crystal & symmetry & system & method & remark & result \\
\hline
Lu5Y11O24 & #1 & - & r2SCAN & signs depend on the cell's orientation & piezoelectric strain coefficient d21 0.0 pC/N; piezoelectric strain coefficient d22 0.1 pC/N; piezoelectric strain coefficient d23 0.0 pC/N; piezoelectric strain coefficient d24 -0.1 pC/N; piezoelectric strain coefficient d25 -0.1 pC/N; piezoelectric strain coefficient d26 0.0 pC/N \\
Sc3Se4 & #12 & - & r2SCAN & - & superconducting transition temperature for μ* = 0.10 0.00 K; superconducting transition temperature for μ* = 0.16 0.00 K \\
ScPtGe & Pnma & - & PBEsol + SOC & - & (1/ρ)(dρ/dT) at 300 K 0.35 % per K; ρ(77 K) 7.1 μΩ-cm; ρ_wire (8 nm, 300 K, best of three axes) 38 μΩ-cm; current-weighted electron mean free path at 300 K 5.1 nm; τ_Drude (300 K) 9.6 fs; electronic thermal conductivity κ_e at 300 K estimated using the Wiedemann-Franz law 19 W/m-K \\
K2YF5 & Pnma & electrons & r2SCAN + SOC & - & Seebeck coefficient S at T = 300 K and doping concentration 1e+18 cm⁻³ -417 μV K⁻¹; Seebeck coefficient S at T = 300 K and doping concentration 1e+19 cm⁻³ -225 μV K⁻¹; Seebeck coefficient S at T = 300 K and doping concentration 1e+20 cm⁻³ -75 μV K⁻¹ \\
BaSrMgP2 & Cmc21 & holes & HSE06 + SOC & - & Seebeck coefficient S at T = 300 K and doping concentration 1e+18 cm⁻³ 473 μV K⁻¹; Seebeck coefficient S at T = 300 K and doping concentration 1e+19 cm⁻³ 288 μV K⁻¹; Seebeck coefficient S at T = 300 K and doping concentration 1e+20 cm⁻³ 151 μV K⁻¹; Seebeck coefficient S at T = 300 K and doping concentration 1e+21 cm⁻³ 52 μV K⁻¹ \\
ZnTeO3 & Pbca & - & r2SCAN & - & Te–O nearest-neighbor distance 1.88 Å; Zn–O nearest-neighbor distance 1.97 Å \\
CsC8 & #191 & - & r2SCAN & - & resistivity at 300 K with current parallel to a 8.6 μΩ-cm; ρ (I ∥ c) at 300 K 250 μΩ-cm \\
Sr2CdWO6 & #14 & temp. 300 K & r2SCAN & - & phonon frequency below which 50% of the heat is carried 57 1/cm; phonon frequency below which 90% of the heat is carried 159 1/cm \\